WC run on trigonal CdZnSeTe in P3m1 finished: lowest zone-center optical phonon frequency (negative if imaginary) = 32.78 cm⁻¹
SevenNet-l3i5 (machine-learned potential) run on tetragonal ordered Hf₀.₅Zr₀.₅N in P4/mmm, +3% (001) biaxial strain, out-of-plane dimension fixed finished: lowest zone-center optical phonon frequency (negative if imaginary) = 126.5 cm⁻¹
SevenNet-l3i5 (machine-learned potential) run on tetragonal PbLa₂ZrO₆ in I-42m finished: lowest zone-center optical phonon frequency (negative if imaginary) = -269.5 cm⁻¹
DFT (PBE) run on AlB3N4 in R3m finished: lowest zone-center optical phonon frequency (negative if imaginary) = 200.9 cm⁻¹, mean electronic dielectric constant ε∞ = 4.829
GFN1-xTB (tight binding) run on rhombohedral ordered Si₀.₅Ge₀.₃Sn₀.₂ in R3m finished: lowest zone-center optical phonon frequency (negative if imaginary) = 29.12 cm⁻¹
PET-OMat-S (machine-learned potential) run on tetragonal HfNb₅CN₅ in P4mm finished: lowest zone-center optical phonon frequency (negative if imaginary) = 27.79 cm⁻¹
GFN1-xTB (tight binding) run on InGaN2 in P-4m2, +4.5% uniaxial strain along [001] finished: lowest zone-center optical phonon frequency (negative if imaginary) = 103.7 cm⁻¹
DFT (PBEsol) run on tetragonal InAl₂ in I4/mmm, P = 4 GPa finished: lowest zone-center optical phonon frequency (negative if imaginary) = 62.88 cm⁻¹